{"formula": "CsMgBr3", "sg": "P63/mmc", "xc": "r2SCAN+rVV10", "highest Γ-point phonon frequency without LO–TO splitting [cm-1]": 335, "frequency of the most intense Raman mode in the 120–400 cm⁻¹ range [cm-1]": 160, "dS/dΩ of the strongest Raman line within 120–400 cm⁻¹ [10⁻⁹ per cm and steradian]": 102.3, "total Raman dS/dΩ (non-LO modes, 120–400 cm⁻¹) [10⁻⁹ per cm and steradian]": 102.3, "integrated intensity of the strongest Raman peak between 120 and 400 cm⁻¹ relative to the whole spectrum [%]": 66}
{"formula": "TlAu2Te2", "sg": "I4/mmm", "xc": "DFT-r2SCAN", "highest Γ-point phonon frequency without LO–TO splitting [cm-1]": 124, "lowest optic-mode frequency ω_opt,min [cm-1]": 27, "frequency ω for in-phase motion of thallium and its periodic copies [cm-1]": 28}
{"formula": "RbSnF3", "sg": "P21/m", "xc": "DFT-r2SCAN", "highest Γ-point phonon frequency without LO–TO splitting [cm-1]": 501, "frequency of the most intense Raman mode in the 120–400 cm⁻¹ range [cm-1]": 151, "dS/dΩ of the strongest Raman line within 120–400 cm⁻¹ [10⁻⁹ per cm and steradian]": 8.6, "total Raman dS/dΩ (non-LO modes, 120–400 cm⁻¹) [10⁻⁹ per cm and steradian]": 24.1, "integrated intensity of the strongest Raman peak between 120 and 400 cm⁻¹ relative to the whole spectrum [%]": 9}
{"formula": "Ba(N3)Cl", "sg": "No. 11", "xc": "DFT-r2SCAN", "highest Γ-point phonon frequency without LO–TO splitting [cm-1]": 2142, "frequency of the most intense Raman mode in the 120–400 cm⁻¹ range [cm-1]": 201, "dS/dΩ of the strongest Raman line within 120–400 cm⁻¹ [10⁻⁹ per cm and steradian]": 276.3, "total Raman dS/dΩ (non-LO modes, 120–400 cm⁻¹) [10⁻⁹ per cm and steradian]": 647.5, "integrated intensity of the strongest Raman peak between 120 and 400 cm⁻¹ relative to the whole spectrum [%]": 35}
{"formula": "K2Al2Sb2O7", "sg": "No. 164", "xc": "DFT-r2SCAN", "highest Γ-point phonon frequency without LO–TO splitting [cm-1]": 1000, "frequency of the most intense Raman mode in the 120–400 cm⁻¹ range [cm-1]": 228, "dS/dΩ of the strongest Raman line within 120–400 cm⁻¹ [10⁻⁹ per cm and steradian]": 34.0, "total Raman dS/dΩ (non-LO modes, 120–400 cm⁻¹) [10⁻⁹ per cm and steradian]": 86.3, "integrated intensity of the strongest Raman peak between 120 and 400 cm⁻¹ relative to the whole spectrum [%]": 10}
{"formula": "LiSc2MoSi2", "sg": "No. 11", "xc": "DFT-r2SCAN", "highest Γ-point phonon frequency without LO–TO splitting [cm-1]": 423, "lowest optic-mode frequency ω_opt,min [cm-1]": 124, "rms vibrational wavenumber [cm-1]": 269}
{"formula": "Sr2Zr(CN2)4", "sg": "No. 53", "xc": "DFT-r2SCAN", "highest Γ-point phonon frequency without LO–TO splitting [cm-1]": 2234, "frequency of the strongest IR mode between 1800 and 2500 cm⁻¹ [cm-1]": 2039, "relative contribution of the most intense infrared peak in the range 1800–2500 cm⁻¹ to the total intensity of the whole spectrum [%]": 29, "IR intensity of the strongest mode between 1800 and 2500 cm⁻¹ [km/mol per formula unit]": 8336, "volume-normalized sum of IR mode intensities from 1800 to 2500 cm⁻¹ [km/mol per Å³]": 86.80}
{"formula": "silver lanthanum double molybdate (LaAgMo2O8)", "sg": "No. 82", "xc": "DFT-r2SCAN", "highest Γ-point phonon frequency without LO–TO splitting [cm-1]": 892, "frequency of the most intense Raman mode in the 120–400 cm⁻¹ range [cm-1]": 312, "dS/dΩ of the strongest Raman line within 120–400 cm⁻¹ [10⁻⁹ per cm and steradian]": 337.5, "total Raman dS/dΩ (non-LO modes, 120–400 cm⁻¹) [10⁻⁹ per cm and steradian]": 963.9, "integrated intensity of the strongest Raman peak between 120 and 400 cm⁻¹ relative to the whole spectrum [%]": 12}